* bare TiN(100), reaction Si2Cl6 → SiCl3* + SiCl3* at a full inhibitor layer of aniline (bound by aniline → C6H6N* + ½ H2; 4.5 per nm²), 1.78 nm² cell, gas at 10 Pa: transition-state theory on r2SCAN+rVV10 (remark: not checked against measurements; a higher saddle may lie on the way; its electronic state is in doubt; other bonds change too; the inhibitors move aside, over an unknown barrier; with estimated vibrations) log10 of the first-order pre-exponential factor for reaction of the adsorbed species in s⁻¹ at 400 °C 11.8, base-10 logarithm of the unimolecular rate constant from the adsorbed state in s⁻¹ at 400 °C -11.7
* Cu (111), bare, reaction AlCl3 → AlCl2* + Cl* at a full inhibitor layer of aniline (bound by aniline → C6H6N* + ½ H2; 5.4 per nm²), 1.48 nm² surface unit cell, gas-phase pressure of 10 Pa: transition-state theory on rev-vdW-DF2//r2SCAN+rVV10 (remark: not checked against measurements; an inhibitor lifts off the surface, over an unknown barrier; from a constrained structure, not a true saddle; includes a rearrangement of the surface; the top may be a constrained point on the way into the layer; with estimated vibrations) Arrhenius activation energy E$_{a}$ with the adsorbed state as initial state, T = 250 °C 0.69 eV, base-10 logarithm of the unimolecular rate constant from the adsorbed state in s⁻¹ at 250 °C 6.8, log10 of the reverse rate constant in s⁻¹ at 250 °C 8.0, log10(r$_{fwd}$ / s⁻¹) per site at 250 °C, reverse reaction neglected 0.5
* bare Ru(0001), tris(acetylacetonato)ruthenium adsorbed on a full inhibitor layer of butanethiol (bound by BuSH → C4H9S* + ½ H2; 5.7 per nm²), less one molecule per cell,, 1.57 nm² cell, gas at 10 Pa: transition-state theory on optB88-vdW//r2SCAN+rVV10 (remark: not checked against measurements; with estimated vibrations) log10 of the equilibrium fractional coverage by the intact molecule at 250 °C, ignoring reactions -3.7
* amorphous HfO2 with 6.7 OH per nm², reaction [C6H6N]* + Hf(NO3)4 → NO3* + [C6H6N]Hf(NO3)3 at a full inhibitor layer of aniline (bound by aniline + OH* → C6H6N* + H2O; 4.2 per nm²), less one molecule per cell,, 1.19 nm² cell, gas at 10 Pa: transition-state theory on rev-vdW-DF2//r2SCAN+rVV10 (remark: not checked against measurements; from a constrained structure, not a true saddle; in the adsorbed product the ligand only bridges to the surface; one patch of a glass that a learned potential made; with estimated vibrations) log10 of the net rate per site in s⁻¹ at 150 °C, for this reaction in the absence of competing ones -9.6, log10 of the net rate per site in s⁻¹ at 250 °C, for this reaction in the absence of competing ones -8.5, log10 of the net rate per site in s⁻¹ at 350 °C, for this reaction in the absence of competing ones -7.7
* W (110), bare, reaction Mo(cht)(CO)3 → C10H7MoO3* + H* (by C-H scission; Mo(cht)(CO)3 = tricarbonyl(cycloheptatriene)molybdenum) at a full inhibitor layer of aniline (bound by aniline → C6H6N* + ½ H2; 2.7 per nm²), 1.48 nm² of surface per supercell: r2SCAN+rVV10 (remark: not checked against measurements; from a constrained structure, not a true saddle) E$_{TS}$ − E(separated reactants) 0.57 eV, surface reaction barrier starting from the adsorbed state 1.34 eV, change in transition-state energy due to the inhibitor (inhibited − uninhibited, most favorable site on each) 6.68 eV
* amorphous Si3N4 with 4.3 NH2 and 4.3 NH per nm², carrying the product of N-H* + Ru(cymene)(chd) → N-Ru(cymene)(chd·H)*, reaction Ru(cymene)(chd·H)* + H2 → Ru(chd·H)(H2)* + cymene (with the co-reactant's H-H bond parted), 1.16 nm² surface unit cell, gas-phase pressure of 10 Pa: transition-state theory on optB88-vdW//r2SCAN+rVV10 (remark: not checked against measurements; a lower path may exist; crowded by its periodic images; its edge-sharing tetrahedra may be unusually reactive; one patch of a glass that a learned potential made; the reference surface relaxed to a lower form; the saddle covers only part of the step; the slab has a lower form; the surface rearranged as it relaxed; with estimated vibrations) log10 of the net rate per site in s⁻¹ at 150 °C, for this reaction in the absence of competing ones -7.1, log10 of the net rate per site in s⁻¹ at 250 °C, for this reaction in the absence of competing ones -5.3, log10 of the net rate per site in s⁻¹ at 350 °C, for this reaction in the absence of competing ones -4.0, log10 of the net rate per site in s⁻¹ at 450 °C, for this reaction in the absence of competing ones -3.1
* clean Cu(111) vs. amorphous SiO$_{2}$ with 4.1 OH/nm², initial uptake of bis(hexafluoroacetylacetonato)copper with no inhibitor, p$_{precursor}$ = 10 Pa: transition-state theory on rev-vdW-DF2//r2SCAN+rVV10 (no better than guessing on published processes) (remark: this method missed its lab check on sticking probabilities; first steps on ideal surfaces, not a film's selectivity; one patch of a glass that a learned potential made; the slab has a lower form; this approach missed its lab check on selectivity; uptake on Cu(111) may be too high) log10 uptake rate on Cu(111) minus log10 uptake rate on SiO$_{2}$ at 150 °C 4.7
* CoSi$_{2}$(111) (bare, Si-Co-Si termination), reaction MoCl5 → MoCl4* + Cl* at a full inhibitor layer of aniline (bound by aniline → C6H6N* + H*; 3.6 per nm²), less one molecule per cell,, 1.10 nm² of surface per supercell: r2SCAN+rVV10 (remark: not checked against measurements) E(adsorbed products) − E(separated reactants) -3.37 eV
* (0001)-oriented wurtzite ZnO with a hydroxyl-terminated surface carrying 5.6 bridged OH groups/nm², bis(ethylcyclopentadienyl)ruthenium adsorbed, 1.08 nm² surface unit cell, gas-phase pressure of 10 Pa: transition-state theory on ωB97M-V//r2SCAN+rVV10 (remark: not checked against measurements; the polar slab has an unscreened field) log10 of the equilibrium fractional coverage by the intact molecule at 250 °C, ignoring reactions -3.0
* bare cubic TaN(100), distorted, reaction Hf(OiPr)4 → C12H27HfO4* + H* (by C-H scission, on the surface's metal atoms; Hf(OiPr)4 = tetraisopropoxohafnium), 1.54 nm² of surface per supercell: rev-vdW-DF2//r2SCAN+rVV10 (remark: r2SCAN+rVV10 missed its lab check on barriers; a structure isn't fully relaxed; its electronic state is in doubt; the ideal slab's distortion is peculiar to this cell) surface reaction barrier starting from the adsorbed state 1.12 eV, E$_{TS}$ − E(separated reactants) -2.96 eV
* amorphous WO$_{3}$ surface bearing 4.1 OH groups per square nanometer, a model of the native oxide on W metal, H2 adsorbed on a full inhibitor layer of 3-hexyne (bound by hexyne + H* → C6H11*; 2.7 per nm²), 1.46 nm² of surface per supercell: optB88-vdW//r2SCAN+rVV10 (remark: r2SCAN+rVV10 missed its lab check on layers' densities and losses; one patch of a glass that a learned potential made) energy change on adsorption of the intact molecule (negative if bound) -0.08 eV
* disordered RuO$_{2}$ layer on Ru(0001), with 3.8 OH per nm² (a model of ruthenium's native oxide), reaction AlMe2(OiPr) → AlMe(OiPr)* + Me* (AlMe2(OiPr) = isopropoxodimethylaluminium), 1.57 nm² of surface per supercell: r2SCAN+rVV10 (remark: a structure isn't fully relaxed; one patch of a glass that a learned potential made; the reference surface relaxed to a lower form) d$_{TS}$(Al–C) of the bond cleaved in the reaction 2.96 Å, lower bound for the imaginary normal-mode frequency of the first-order saddle point 91 cm^-1, zero-point energy correction to the transition-state energy relative to the separated reactants 0.10 eV